Computed values

AgRh2Ru3 (P3m1) / MACE-MPA-0 (machine-learned potential) / compression modulus 234 GPa
Zn10PdNi (C2/m) / DFT (PBEsol) / compression modulus 120 GPa